ZnCdMg2O4 [I-42m] was studied in LC-ωPBE, where its volume equals 12.7 Å³ per atom.
Mg2K2Si2O7 [P-31m] (under 1.5 GPa pressure) was studied in HSE06 hybrid DFT, where its volume equals 11.2 Å³ per atom.
Within mBEEF, Al4In2AsSb5 [P3m1] is found to have a volume of 30.0 Å³ per atom.
CuNiGe3O8 [Cm] (-1.5% biaxial strain in the (100) plane) was studied in PET-OMat-S (machine-learned potential), where its volume equals 10.5 Å³ per atom.
Within HSEsol, V2H [C2/m] is found to have a volume of 9.1 Å³ per atom.
Within PET-MAD-S 1.6+D3(BJ) (machine-learned potential), Al3NAs2 [I-4m2] (+1.5% biaxial strain in the (001) plane) is found to have a volume of 17.9 Å³ per atom.
CdZn4S2Te3 [R3m] was studied in HSE06 hybrid DFT, where its volume equals 26.4 Å³ per atom.
TlMgRbF4 [I4mm] (-2.4% (001) biaxial strain) was studied in r2SCAN meta-GGA, where its volume equals 15.9 Å³ per atom.